Computed values

ZrAgRbTeS₂ (P2₁/m, monoclinic), (110) facet / r²SCAN / surface energy: 0.4 J m-2
Ti2NbB4 (Imm2), (107) surface / r²SCAN / surface energy: 3.2 J m-2
Zr4Sb2O (I4/mmm), (112) surface / r²SCAN / surface energy: 0.8 J m-2
Hf3WOs2N (Fd-3m), (331) surface / r²SCAN / surface energy: 3.0 J m-2
Mg₃S₂O₁₂Se (I4₁/amd, tetragonal), (101) facet / r²SCAN / surface energy: 0.4 J m-2
La₂Te₂O₇ (Fd3̄m, cubic), (110) facet / r²SCAN (remark: perhaps lowered by a distortion) / surface energy: 0.2 J m-2
ZrIn₃Sc₂CuNa₄S₁₂ (P2/m, monoclinic), (001) facet / r2SCAN+rVV10 / surface energy: 0.1 J m-2
Al₂Cu₂Ca₃O₅S₂ (I4/mmm, tetragonal), (001) facet / r²SCAN / surface energy: 1.1 J m-2